Simulation summary

We ran DD-PBE0 on HSE06 geometries on Be on Ga's site next to interstitial F in wurtzite GaN in P63mc (charge -1, spin 1/2, about Cs symmetry, nucleus: N with 4 Ga at 1.92 to 1.97 Å, 2.64 Å from the atom with the most spin) and found that its isotropic ¹⁴N hfcc is 17.1 MHz, its dipolar hyperfine coupling T of ¹⁴N (A∥ = A_iso + 2T) is 4.19 MHz, its ¹⁴N nuclear quadrupole coupling constant is -0.41 MHz and its site spin magnetisation (Voronoi-cell integration) is 0.077 electrons.
When the Sn_Hf-N_O associate in monoclinic HfO₂ (charge 0, spin 1/2, on the O site with 3 Hf at a mean 2.08 Å, about C1 symmetry, nucleus: N with 1 Sn at 2.06 Å and 2 Hf at 2.16 to 2.19 Å, part of the defect and with the most spin) is calculated with DD-PBE0 on HSE06 geometries (remark: this charge is never the stable one), the isotropic ¹⁴N hfcc is 21.4 MHz, the dipolar hyperfine coupling T of ¹⁴N (A∥ = A_iso + 2T) is 38.4 MHz, the ¹⁴N nuclear quadrupole coupling constant is 5.64 MHz and the site spin magnetisation (Voronoi-cell integration) is 0.882 electrons.
When B on Si's site next to Hf on Si's site in beta-Si3N4 in P63/m (charge 0, spin 1/2, about Cs symmetry, nucleus: N with 1 B at 1.59 Å, 1 Si at 1.76 Å and 1 Hf at 2.04 Å, with the most spin) is calculated with DFT-HSE06, the isotropic ¹⁴N hfcc is 25.6 MHz, the dipolar hyperfine coupling T of ¹⁴N (A∥ = A_iso + 2T) is 34.6 MHz, the ¹⁴N nuclear quadrupole coupling constant is 4.42 MHz, the ηQ is 0.81, the site spin magnetisation (Voronoi-cell integration) is 0.702 electrons and the site-projected net spin of s character (PAW sphere) is 0.018 electrons.
When Cr on B's site in BN in F-43m (charge -2, spin 5/2, about Td symmetry, nucleus: N with 3 B at 1.48 Å and 1 Cr at 1.88 Å, 1.88 Å from the atom with the most spin, mean of 4 alike) is calculated with DFT-HSE06, the isotropic ¹⁴N hfcc is -2.27 MHz, the dipolar hyperfine coupling T of ¹⁴N (A∥ = A_iso + 2T) is 0.25 MHz, the ¹⁴N nuclear quadrupole coupling constant is -3.00 MHz, the ηQ is 0.00, the site spin magnetisation (Voronoi-cell integration) is 0.073 electrons and the site-projected net spin of s character (PAW sphere) is -0.004 electrons.
When Ge on Al's site next to Ti on Al's site in wurtzite AlN in P63mc (charge -1, spin 1/2, about Cs symmetry, nucleus: N with 3 Al at 1.80 to 2.00 Å and 1 Ti at 1.88 Å, 1.88 Å from the atom with the most spin) is calculated with PBEsol on HSE06 geometries, the isotropic ¹⁴N hfcc is -3.00 MHz, the dipolar hyperfine coupling T of ¹⁴N (A∥ = A_iso + 2T) is -0.40 MHz, the ¹⁴N nuclear quadrupole coupling constant is 0.88 MHz and the site spin magnetisation (Voronoi-cell integration) is -0.004 electrons.
We ran PBEsol on HSE06 geometries on the B_Si-Al_Si associate in Si₂N₂O in #36 (charge +1, spin 3/2, about C1 symmetry, nucleus: N with 2 Si at 1.77 Å and 1 Al at 1.90 Å, 2.99 Å from the atom with the most spin) and found that its isotropic ¹⁴N hfcc is 3.46 MHz, its dipolar hyperfine coupling T of ¹⁴N (A∥ = A_iso + 2T) is 7.16 MHz, its ¹⁴N nuclear quadrupole coupling constant is 1.98 MHz and its site spin magnetisation (Voronoi-cell integration) is 0.466 electrons.
When the N_O-B_Mg associate in periclase (MgO) (charge +1, spin 1/2, about Cs symmetry, nucleus: N with 1 B at 1.44 Å and 5 Mg at 2.23 to 2.50 Å, part of the defect and with the most spin) is calculated with DD-PBE0 on HSE06 geometries (remark: this charge is never the stable one), the isotropic ¹⁴N hfcc is 20.7 MHz, the dipolar hyperfine coupling T of ¹⁴N (A∥ = A_iso + 2T) is 37.5 MHz, the ¹⁴N nuclear quadrupole coupling constant is 5.59 MHz and the site spin magnetisation (Voronoi-cell integration) is 0.784 electrons.
When the Hᵢ-N_O associate in hexagonal La₂O₃ in #164 (charge +1, spin 1/2, on the O site with 6 La at a mean 2.73 Å, about C1 symmetry, nucleus: N with 1 H at 1.03 Å and 6 La at 2.78 to 2.92 Å, part of the defect and with the most spin) is calculated with DD-PBE0 on HSE06 geometries (remark: this charge is never the stable one), the isotropic ¹⁴N hfcc is 18.5 MHz, the dipolar hyperfine coupling T of ¹⁴N (A∥ = A_iso + 2T) is 37.6 MHz, the ¹⁴N nuclear quadrupole coupling constant is -5.50 MHz and the site spin magnetisation (Voronoi-cell integration) is 0.789 electrons.